| Crystal | Space group | System | experiment | Theory | Remark | Result |
|---|---|---|---|---|---|---|
| CuZnCdInS₄ | I4̄, no. 82 | - | - | DFT (LDA) | - | calculated band gap 0.43 eV |
| ScAlGe(010) surface | Cmcm, no. 63 | 4.9 Å film | - | PET-MAD-S 1.6 (machine-learned potential) | - | surface energy 1.36 J/m2 |
| MgZnSSe | P63mc | (10-10) surface, 3.5 Å film | - | HLE16 | - | electron affinity 3.38 eV |
| Pd10AgAu | P4/mmm | - | - | r2SCAN+SOC | doubtful: it includes the strain energy of another functional's geometry | energy of mixing from Pd5Au and Pd5Ag in the P4/mmm structure -4.560 meV/atom |
| CaZr₄Zn₅ | P4/mmm, no. 123 | - | - | DFT-PBEsol | - | density of states within about 0.2 eV of the Fermi level 0.484 states/eV per atom; shear modulus (Hill average) 41.92 GPa; Young's modulus (Hill average) 109.3 GPa; elastic constant C11 121.3 GPa; elastic constant C12 78.30 GPa; elastic constant C13 76.62 GPa |
| hexagonal U₃O₈(101̄0) surface | - | 11.7 Å film | - | DFT-PBEsol | doubtful | work function 3.60 eV |
| CaIr₂Ge₂ | I4/mmm, no. 139 | point defect V_Ca[0], 25-atom cell, from the pure elements | - | DFT-PBEsol | - | formation energy 3.38 eV |
| Al | Fm-3m | (001) surface, 12.0 Å film | Al (Fm-3m): mean surface energy 1.1 J/m² (300 K, approximate) | DFT (r2SCAN) | - | surface energy 1.07 J/m2 |
| Na₂PbMnCl₆ | R3, no. 146 | point defect Br_Cl (site 1 of 2), 1 in 24 | - | TM | doubtful: it includes the strain energy of another functional's geometry | substitution energy 0.33 eV |
| Ba4PBiO | I4mm | neutral P vacancy, 35-atom cell | - | DFT (r2SCAN) | - | mean outward shift of the defect site's first shell of neighbours 0.094 Å; largest shift of a host atom 0.270 Å |
| Sr₂Ag₄GaSn₃ | C222, no. 21 | - | - | r2SCAN+SOC | - | density of states within about 0.4 eV of the Fermi level 0.448 states/eV per atom |
| UIr3 | Pm-3m | (111) surface, 9.2 Å film | - | hybrid DFT (HSE06) | doubtful: it includes the strain energy of another functional's geometry | surface energy 2.38 J/m2 |